Simulation summary

## a-In2O3, O atom (bonded to 4 In at 2.11 to 2.22 Å), quenched structure 4, no defects
r2SCAN with semicore states results
remark: such values missed their lab check; a learned potential made the glass
quadrupole coupling C_Q of ¹⁷O: -2.01 MHz

## interstitial B at the Al3Sc(111)/Ti-terminated TiN(111) coincidence interface, one solute per 0.87 nm² of interface, lattice-matched at 1:4 surface cells with a 0° twist, mismatch strain of -3.4% and -3.4% taken up by TiN
r2SCAN meta-GGA results
remark: not checked against measurements; an idealized interface, with no sites tried inside the TiN
segregation energy from an interstitial site in bulk Al3Sc (negative if bound) (most stable site): -0.46 eV

## *CH2NCCH + *O → *CHCNCH + *OH on Ru(10-11)
r2SCAN+rVV10//rev-vdW-DF2 results
remark: not checked against measurements
reaction energy (each species adsorbed separately): 0.61 eV

## 4H-SiC, cobalt replacing carbon (Co_C), 4H polytype, Co displaced from the quasi-cubic C site into a vacancy-interstitial-like configuration, q = -1, defect density 1e20 cm^-3, without phonon-carrier scattering
r2SCAN + T-matrix and Boltzmann transport results
remark: this method missed its lab check on dopants that give free carriers; the defect's scattering is probably a little low
mean phonon-defect scattering rate (2 THz): 0.96 ns⁻¹
mean phonon-defect scattering rate (3 THz): 6.9 ns⁻¹
mean phonon-defect scattering rate (4 THz): 41 ns⁻¹
mean phonon-defect scattering rate (6 THz): 300 ns⁻¹
mean phonon-defect scattering rate (8 THz): 170 ns⁻¹
mean phonon-defect scattering rate (12 THz): 180 ns⁻¹

## CH3CH2CH2C adsorbed on Al-terminated theta-CuAl2(001)
RPBE//rev-vdW-DF2 results
remark: the same calculation in rev-vdW-DF2 missed its lab check
formation energy (against CH4(g) and H2(g)): 3.61 eV

## HfCl4 adsorbed on α-cristobalite SiO2(101) with 4.9 OCH3 per nm², associative (non-dissociative) adsorption at 0.61 nm⁻²
HSE06-D3//r2SCAN+rVV10 results
remark: not checked against measurements; distant slab atoms move, so it may depend on the cell's size
adsorption energy (negative if bound): -1.06 eV

## clean TiN(100) surface, C atom (bonded to 3 H and C) of intact adsorbed EtCOOH, θ = 0.86 nm⁻²
RPBE ΔSCF on r2SCAN+rVV10 geometries results
remark: its lab check passed, but had no case like this; at best metastable, as a reacted form is lower; the hole is probably overscreened in this small cell; a charge-transfer final state, so the main line may lie higher
core-level C 1s binding energy (from the Fermi level, calibrated to one measured line): 286.59 eV

## gas-phase oxygen transfer CoCp(CO) + N2O → CoOCp(CO) + N2
ωB97X-D3(BJ) results
remark: a species has a lower, rearranged form
reaction entropy at 298 K and 1 bar: -5.5 J/(mol K)
zero-point contribution to the reaction enthalpy: -6.2 kJ/mol

## Y-Au-Al compound YAuAl [Pnma, orthorhombic], relaxed using the r2SCAN functional, b the shortest axis and c the longest
r2SCAN+SOC results
product ρλ of resistivity and mean free path (constant mean free path, along a): 34.2 ×10⁻¹⁶ Ω m²
product ρλ of resistivity and mean free path (constant mean free path, along b): 11.3 ×10⁻¹⁶ Ω m²
product ρλ of resistivity and mean free path (constant mean free path, along c): 31.1 ×10⁻¹⁶ Ω m²
product ρλ of resistivity and mean free path (constant mean free path, from the conductivity's mean over directions): 20.0 ×10⁻¹⁶ Ω m²

## gaseous Rh(OH), name: hydroxorhodium
ωB97X-D3(BJ) results
Rh-O distance: 1.911 Å

## surface reaction NH3_ads + Br_ads → NH2_ads + HBr_ads on Al-terminated Al3Ti(110)
harmonic transition-state theory on r2SCAN+rVV10//rev-vdW-DF2 results
remark: the same calculation in rev-vdW-DF2 missed its lab check on barriers; a lower path, on which other bonds change too, may exist
log10 of the backward rate constant in s⁻¹ (300 °C, per site at unit coverages): 8.5

## the reactant complex of the gas-phase insertion Ta(CH3)3Cl2 + SiH2 → Ta(SiH2Cl)(CH3)3Cl, singlet
PBE0-D3(BJ)//ωB97X-D3(BJ) results
remark: not checked against measurements
enthalpy at 298 K relative to the separated reactants: -83.6 kJ/mol

## diamond cubic Si [Fd-3m], Se on Si's site, charge +2, no free-carrier scattering
PBEsol (partly with r2SCAN force constants) + T-matrix and Boltzmann transport results
remark: the same calculation in r2SCAN missed its lab check on dopants that give free carriers; from a small supercell, whose images affect the defect strongly
lattice thermal conductivity at 300 K (1e17 defects/cm³): 131 W/(m K)
lattice thermal conductivity at 300 K (1e18 defects/cm³): 129 W/(m K)
lattice thermal conductivity at 300 K (1e19 defects/cm³): 115 W/(m K)
lattice thermal conductivity at 300 K (1e20 defects/cm³): 75.3 W/(m K)
lattice thermal conductivity at 300 K (1e21 defects/cm³): 31.8 W/(m K)

## MgSiO3 (amorphous), reaction Si-O + H2O → Si-OH + H-O of one molecule with one Si-O bond, one typical bond, r = 1.62 Å, θ(Si–O–Si) = 122°, nearest neighbors of attacked Si: 4 O, of leaving O: 2 Si
rev-vdW-DF2 on r2SCAN+rVV10 geometries results
remark: barely checked against measurements; a learned potential made the glass; other bonds change too; probably about 0.2 eV too low, to judge by coupled cluster on molecules; the search is unsure in glasses with a metal; the highest of 2 saddles; includes the molecule's move from another atom, where it may react more easily; the attacked bond doesn't fully break
activation barrier (from the molecule's lowest state beside the bond): 1.53 eV

## reaction of HF with Si(SiH3)(OSiH3)3 in water to give SiF(SiH3)(OSiH3)2 and SiH3(OH), purely implicit solvation in pure water, undissociated molecules at 1 M
DLPNO-CCSD(T)/CBS//B3LYP-D4 plus ωB97M-V/SMD solvation results
remark: checked against only a few measurements; the continuum hydrates HF too weakly
Gibbs energy of reaction at 25 °C: -25.4 kJ/mol

## Σ9(552)/(-1-12)[1-10] asymmetric tilt GB in fcc Cu
PBEsol + Landauer transport results
remark: the same calculation in r2SCAN missed its lab check; may depend on the cell's size; the boundary changed form in its last relaxation
specific resistance: 0.183 fΩ m²
mean electron reflection probability (incident from the (552) grain): 18.1 %
mean electron reflection probability (incident from the (-1-12) grain): 16.5 %
Landauer conductance per area: 0.9428 ×10¹⁵ S/m²